DFT results

When a neutral Co antisite on the Ti site in TiCoSi [#129] (24 atoms per supercell, pure elements as reference) is calculated with DFT (LDA) (remark: doubtful: it includes the strain energy of another functional's geometry), the formation enthalpy is 2.31 eV. When a neutral Hg vacancy defect (site 2 of 2) in CdHg2Zn3Te6 [#8] (36 atoms per supercell, pure elements as reference) is calculated with DFT (r2SCAN), the formation enthalpy is 1.89 eV. We ran DFT (r2SCAN) on a neutral C vacancy defect (site 1 of 3) in Zr8C4O3 [#12] (30 atoms per supercell, pure elements as reference) and found that its formation enthalpy is 3.35 eV. When a neutral P interstitial in Y4P3Se [#139] (32 atoms per supercell, pure elements as reference) is calculated with PET-OMAD-S (machine-learned potential), the formation enthalpy is 3.07 eV. We ran r2SCAN+SOC on a neutral Cu vacancy in Mg4Rh2AuCu [R-3m] (32-atom cell, from the pure elements) (remark: doubtful: it includes the strain energy of another functional's geometry) and found that its formation enthalpy is 0.51 eV. We ran MACE-MPA-0 (machine-learned potential) on a neutral Te vacancy (site 2 of 2) in Ba4SeTe3 [Cmmm] (32-atom cell, from the pure elements) and found that its formation enthalpy is 3.62 eV. When a neutral Zn interstitial in ZnTe [#164] (Zn-rich environment, 36 atoms per supercell) is calculated with r2SCAN+D4 (remark: doubtful), the formation enthalpy is 1.70 eV. When a neutral In vacancy defect (site 3 of 4) in Mg2In9Ga [#123] (24 atoms per supercell, pure elements as reference) is calculated with DFT (r2SCAN) (remark: doubtful), the formation enthalpy is 0.35 eV. When a neutral In vacancy defect (site 1 of 2) in CaIn6Ga [#123] (32 atoms per supercell, pure elements as reference) is calculated with DFT-PBEsol, the formation enthalpy is 0.80 eV. When a neutral Fe antisite on the Sn site in ZrRuFeSn [#216] (32 atoms per supercell, pure elements as reference) is calculated with DFT (LDA) (remark: doubtful: it includes the strain energy of another functional's geometry), the formation enthalpy is 2.48 eV. When a neutral Ta antisite on the Ti site (site 2 of 3) in Ti3TaAl2N2 [#156] (32 atoms per supercell, pure elements as reference) is calculated with DFT (r2SCAN), the formation enthalpy is 0.88 eV. We ran DFT (r2SCAN) on a neutral La vacancy defect in LaIrRhSnP [#129] (30 atoms per supercell, pure elements as reference) and found that its formation enthalpy is 4.68 eV. When a neutral La interstitial in CsLaPbF6 [#143] (27 atoms per supercell, pure elements as reference) is calculated with DFT (r2SCAN), the formation enthalpy is -0.76 eV. When a neutral Ag antisite on the Sc site in ScAg2Sb [#123] (32 atoms per supercell, pure elements as reference) is calculated with DFT (r2SCAN), the formation enthalpy is 2.71 eV. When a neutral Pt vacancy defect in Mg3Pt2Au [#123] (54 atoms per supercell, pure elements as reference) is calculated with rev-vdW-DF2 (remark: doubtful: it includes the strain energy of another functional's geometry), the formation enthalpy is 1.84 eV. We ran MACE-MPA-0 (machine-learned potential) on a neutral Rh antisite on the Y site in YScRhNi [#216] (32 atoms per supercell, pure elements as reference) and found that its formation enthalpy is 1.29 eV. We ran r2SCAN+SOC on a neutral Hf antisite on the Pt site (site 2 of 2) in ScHfPt4Si2 [#38] (32 atoms per supercell, pure elements as reference) (remark: doubtful: it includes the strain energy of another functional's geometry) and found that its formation enthalpy is 1.79 eV. We ran hybrid DFT (HSE06) on a neutral Sb vacancy defect (site 1 of 2) in Ga7P3As2Sb2 [#1] (28 atoms per supercell, pure elements as reference) (remark: doubtful: it includes the strain energy of another functional's geometry) and found that its formation enthalpy is 3.19 eV. We ran r2SCAN-L on a neutral Nb antisite on the Pd site in NbFe4Pd [#216] (24 atoms per supercell, pure elements as reference) (remark: doubtful: it includes the strain energy of another functional's geometry) and found that its formation enthalpy is -0.15 eV. When neutral interstitial Li in Ag2CuInS4 [#82] (32 atoms per supercell, pure elements as reference) is calculated with hybrid DFT (HSE06) (remark: doubtful: it includes the strain energy of another functional's geometry), the formation enthalpy is -2.55 eV. When a neutral Ag antisite on the In site (4-fold site) in Sr2Ag4In3Al [#115] (30 atoms per supercell, pure elements as reference) is calculated with r2SCAN+SOC (remark: doubtful: it includes the strain energy of another functional's geometry), the formation enthalpy is 0.58 eV. When a neutral Sc vacancy defect in ScCu2Si2 [#139] (25 atoms per supercell, pure elements as reference) is calculated with mBEEF (remark: doubtful: it includes the strain energy of another functional's geometry), the formation enthalpy is 3.71 eV. We ran MS-B86bl on a neutral Ba vacancy defect in BaAg2Al2 [#139] (25 atoms per supercell, pure elements as reference) (remark: doubtful: it includes the strain energy of another functional's geometry) and found that its formation enthalpy is 3.26 eV. When a neutral Bi-on-Pd antisite (site 3 of 5) in Pd12Zn3Bi [P4/mmm] (32-atom cell, from the pure elements) is calculated with DFT (r2SCAN), the formation enthalpy is 0.09 eV. We ran PET-OMAD-S (machine-learned potential) on a neutral Ta antisite on the Ru site (next to 4 Nb, 6 Ru and 4 Ta) in Ta2Nb3Ru5 [#10] (30 atoms per supercell, pure elements as reference) and found that its formation enthalpy is 1.07 eV. When a neutral Pt antisite on the Nb site in Nb3Mo3PtAl [#146] (32 atoms per supercell, pure elements as reference) is calculated with r2SCAN+SOC (remark: doubtful: it includes the strain energy of another functional's geometry), the formation enthalpy is -0.39 eV. We ran hybrid DFT (HSE06) on a neutral P antisite on the S site (next to 2 Cu and 2 Pt) in PtCuPS2 [#36] (30 atoms per supercell, pure elements as reference) (remark: doubtful: it includes the strain energy of another functional's geometry) and found that its formation enthalpy is 1.21 eV. When a neutral Bi vacancy defect in a sheet of CaBi2S4 (28 atoms per supercell, pure elements as reference) is calculated with r2SCAN+D3(BJ)-ATM (remark: doubtful: a reported test of magnetic order or of stability may not show what is said of it), the formation enthalpy is 2.92 eV. We ran hybrid DFT (HSE06) on a neutral Ir interstitial in Y4RuIr2 [#166] (28 atoms per supercell, pure elements as reference) (remark: doubtful: it includes the strain energy of another functional's geometry) and found that its formation enthalpy is -1.51 eV. We ran DFT (r2SCAN) on a neutral Co antisite on the Ge site in Co6AlGe [#123] (32 atoms per supercell, pure elements as reference) and found that its formation enthalpy is 0.45 eV. We ran vdW-DF2 on a neutral Rh vacancy defect (site 1 of 2) in Y4Rh3Au [#123] (32 atoms per supercell, pure elements as reference) (remark: doubtful: it includes the strain energy of another functional's geometry) and found that its formation enthalpy is 1.91 eV. When a neutral Nb antisite on the Al site in TiNbCo5Al [#123] (32 atoms per supercell, pure elements as reference) is calculated with DFT-PBEsol, the formation enthalpy is 2.52 eV.